First-principles data

formula	symmetry	system	functional	remark	result
Hf2VS4Te2	-	P_S defect (next to 1 Hf and 2 V) in a sheet, 1-in-12 replacement	HISS	-	total spin moment ms of the cell 4.596 Bohr magnetons; largest single-site spin moment (m_max) 1.808 Bohr magnetons
LiFeW2O8	C2/c, No. 15	Ti_Fe defect, 1-in-4 replacement	DFT (PBEsol)	not the ground state	total spin moment ms of the cell 14 Bohr magnetons; largest single-site spin moment (m_max) 3.708 Bohr magnetons
AuAgF6	P312, No. 149	Pd_Ag defect, 1-in-6 replacement	AM05	doubtful	total spin moment ms of the cell 0.016 Bohr magnetons; largest single-site spin moment (m_max) 0.003 Bohr magnetons
Ni3Cu3Al2	P3m1, No. 156	Pd_Ni defect (next to 12 Ni), doped with 8.33% palladium	DFT (PBEsol)	doubtful: the k-mesh, or the interpolation on it, may be too coarse	total spin moment ms of the cell 3.753 Bohr magnetons
CaTlTeI	-	Se_I defect in a sheet, 1-in-9 replacement	DFT (PBEsol)	-	total spin moment ms of the cell 1 Bohr magnetons; largest single-site spin moment (m_max) 0.370 Bohr magnetons
AlTiTaO6	P4_2nm, No. 102	neutral V_Al defect, periodic cell with 36 atoms	TM	doubtful: the moment doesn't fit the electron count, so bands are partly filled on this k-mesh	total spin moment ms of the cell 1.963 Bohr magnetons; largest single-site spin moment (m_max) 0.293 Bohr magnetons
Y3CuSiS7	P6_3, No. 173	Sb_S defect (site 2 of 3), 1-in-14 replacement	r2SCAN meta-GGA	-	total spin moment ms of the cell 1 Bohr magnetons; largest single-site spin moment (m_max) 0.218 Bohr magnetons
potassium monouranate	I4/mmm, No. 139	Np_U defect, 1-in-5 replacement	r2SCAN meta-GGA	-	total spin moment ms of the cell 0.998 Bohr magnetons; largest single-site spin moment (m_max) 1.233 Bohr magnetons
rock-salt PbSe	Fm-3m	Hf substituting for Pb, 6.25% Hf	r2SCAN meta-GGA	doubtful: the moment doesn't fit the electron count, so bands are partly filled on this k-mesh	total spin moment ms of the cell 0.987 Bohr magnetons; largest single-site spin moment (m_max) 0.102 Bohr magnetons
AgNCO	P21/m	Se substituting for N, 1 in 12	r2SCAN+rVV10	-	total spin moment ms of the cell 1 Bohr magnetons; largest single-site spin moment (m_max) 0.193 Bohr magnetons
Li2SrSe2	P-3m1, No. 164	neutral Sr_i defect, periodic cell with 30 atoms	SOGGA	doubtful	total spin moment ms of the cell 0.253 Bohr magnetons; largest single-site spin moment (m_max) 0.019 Bohr magnetons
Eu2SiS4	P21/m	Lu substituting for Eu (site 2 of 2), 12.5% Lu	r2SCANh	doubtful	total spin moment ms of the cell 49 Bohr magnetons; largest single-site spin moment (m_max) 6.613 Bohr magnetons
Rb3IrO4	I4/mmm, No. 139	Pt_Ir defect, 1-in-4 replacement	r2SCAN meta-GGA	doubtful: the cells may be in different spin or electronic states, so their differences needn't come from the stated change	total spin moment ms of the cell 3 Bohr magnetons
Ac2CoCuO6	C2/m, No. 12	neutral V_O defect (site 1 of 2), periodic cell with 40 atoms	DFT (PBEsol)	doubtful	total spin moment ms of the cell 4.537 Bohr magnetons
calcium diiodide	R-3m, No. 166	Te_I defect, 1-in-24 replacement	BEEF-vdW	-	total spin moment ms of the cell 1.003 Bohr magnetons
BaSrGeSe4	P2_1/m, No. 11	As_Se defect (site 2 of 3), 1-in-16 replacement	DFT (PBEsol)	doubtful	total spin moment ms of the cell 0.492 Bohr magnetons; largest single-site spin moment (m_max) 0.152 Bohr magnetons
delafossite ScCuO2	R-3m	Bi substituting for Cu, 1 in 7	PBEsol+U	-	total spin moment ms of the cell 2 Bohr magnetons
ordered Hg0.25Zn0.75Se	P3m1, No. 156	Ag_Hg defect, 1-in-4 replacement	optPBE-vdW	doubtful: the moment doesn't fit the electron count, so bands are partly filled on this k-mesh	total spin moment ms of the cell 0.557 Bohr magnetons; largest single-site spin moment (m_max) 0.083 Bohr magnetons
ScHfCoZn	P4mm, No. 99	Zr_Hf defect, doped with 25% zirconium	MS-B86bl	doubtful	total spin moment ms of the cell 2.481 Bohr magnetons; largest single-site spin moment (m_max) 1.219 Bohr magnetons
Sn4PtS10	P-3m1	Sb substituting for S (site 3 of 5), 1 in 30	rVV10	doubtful: the moment doesn't fit the electron count, so bands are partly filled on this k-mesh	total spin moment ms of the cell 0.750 Bohr magnetons; largest single-site spin moment (m_max) 0.172 Bohr magnetons
YPSe4	P-1, No. 2	Cl_Se defect (site 1 of 4), 1-in-16 replacement	r2SCAN+D3(BJ)	-	total spin moment ms of the cell 1 Bohr magnetons; largest single-site spin moment (m_max) 0.249 Bohr magnetons
potassium tantalum oxide	C2/m, No. 12	Zr_Ta defect, 1-in-6 replacement	optB88-vdW	-	total spin moment ms of the cell 1 Bohr magnetons; largest single-site spin moment (m_max) 0.480 Bohr magnetons
Ruddlesden-Popper Sr2TiO4	I4/mmm	Na substituting for Sr, 1 in 10	r2SCAN+D3(BJ)	-	total spin moment ms of the cell 1 Bohr magnetons; largest single-site spin moment (m_max) 0.120 Bohr magnetons
RuCd2C6N6	P-31m, No. 162	Ga_Cd defect, 1-in-6 replacement	DFT (PBEsol)	-	total spin moment ms of the cell 1 Bohr magnetons; largest single-site spin moment (m_max) 0.180 Bohr magnetons